Calculated properties

Ta_i in α-alumina (overall spin moment 1 μB when the defect charge is +2, 2 μB when it is +1) was studied in HISS (remark: one charge is never the lowest (negative U); this method missed its lab check), where its ε(2+/+) − Ev equals 5.97 eV and its Ec − ε(2+/+) equals 3.48 eV.
Within HSE06, Er_Sb in stibnite (antimony trisulfide) (4c Wyckoff site, 5 S neighbors, mean distance 2.70 Å) (remark: a lower state may be missing; the carriers may be the host's own; 4f levels left out) is found to have an ε(2+/0) − Ev of 0.43 eV, an Ec − ε(2+/0) of 1.40 eV, an ε(0/2−) − Ev of 1.48 eV and an Ec − ε(0/2−) of 0.36 eV.
interstitial O in amorphous InGaZnO4 (at a site where it rests at charge 0 as a peroxide ion, with O bonded to Ga at 2.00 Å, Zn at 2.28 Å, and O bonded to Ga at 1.93 Å, Zn at 2.14 Å, In at 2.43 Å) was studied in HSE06 (remark: a learned potential made the glass; not checked against measurements, and a related check on crystals missed; one site in one model), where its ε(0/2−) − Ev equals 1.34 eV.
Ru_Pb in rock-salt lead sulfide was studied in G0W0 from r²SCAN + r²SCAN+rVV10 relaxation energies (remark: spin-orbit coupling matters here, and is left out; less sure for a partly filled d or f shell; not converged with the cell's size; not checked against measurements), where its ε(+/0) − Ev equals 0.80 eV.
Within r²SCAN, Al on Zn's site next to interstitial H in ZnTe [F-43m] (in its lowest form at each charge) (remark: the pair may not be bound; not checked against measurements) is found to have an ε(2+/0) − Ev of 0.15 eV, a pressure coefficient of the (+2/0) charge transition level with respect to the valence band edge of -71 meV/GPa and a pressure coefficient of the depth of the (+2/0) charge transition level below the conduction band edge of 172 meV/GPa.
Within G0W0 from r²SCAN + r²SCAN relaxation energies, Cu on Y's site in YAG (Y3Al5O12) [Ia-3d] (remark: less sure for a partly filled d or f shell; the host's gap may be too narrow; not converged with the cell's size; not checked against measurements) is found to have an ε(−/2−) − Ev of 5.13 eV.
B_Al in rhombohedral lanthanum aluminate was studied in DD-RSH-CAM (remark: r2SCAN misplaces the host's 4f levels; the carriers may be the host's own; a charge may not be stable; the host's gap may be too wide), where its ε(4+/2+) − Ev equals 1.61 eV, its Ec − ε(4+/2+) equals 4.80 eV, its ε(2+/0) − Ev equals 1.81 eV and its Ec − ε(2+/0) equals 4.61 eV.
Within r²SCAN, a nearest-neighbor C_Si–C_Si pair in zinc-blende silicon carbide (lowest formation energy configuration for each q) (remark: the pair may not be bound; not checked against measurements) is found to have an ε(+/0) − Ev of 0.00 eV, a pressure coefficient of the (+1/0) charge transition level with respect to the valence band edge of -23 meV/GPa and a pressure coefficient of the depth of the (+1/0) charge transition level below the conduction band edge of 20 meV/GPa.
Ta_i in silicon carbodiimide nitride [Aea2] was studied in G0W0 from r²SCAN + r²SCAN relaxation energies (remark: a lower state may be missing; spin-orbit coupling matters here, and is left out; less sure for a partly filled d or f shell; a charge may not be stable; an unsure finite-size correction; the carriers may be the host's own; the host's gap may be too narrow; not converged with the cell's size; not checked against measurements), where its ε(4+/3+) − Ev equals 0.46 eV.
A nearest-neighbor Mg_Zr–Nb_Zr pair in monoclinic zirconia [P21/c] (lowest formation energy configuration for each q) was studied in HSE06 (remark: its two charges lie on unlike sites or axes; not checked against measurements), where its ε(−/2−) − Ev equals 4.29 eV, its pressure coefficient of the (-1/-2) charge transition level with respect to the valence band edge equals 14 meV/GPa and its pressure coefficient of the depth of the (-1/-2) charge transition level below the conduction band edge equals -18 meV/GPa.
A nearest-neighbor N_Si–C_i pair in silicon (overall spin moment 0 μB when the defect charge is +1, 1 μB when it is 0) was studied in r²SCAN (remark: this method missed its lab check), where its ε(+/0) − Ev equals 0.16 eV and its Ec − ε(+/0) equals 0.61 eV.
Within DD-r²SCAN, a nearest-neighbor Na_Mg–Ti_Mg pair in magnesium oxide (lowest formation energy configuration for each q) (remark: not checked against measurements) is found to have an ε(0/−) − Ev of 6.40 eV, a pressure coefficient of the (0/-1) charge transition level with respect to the valence band edge of 20 meV/GPa and a pressure coefficient of the depth of the (0/-1) charge transition level below the conduction band edge of 45 meV/GPa.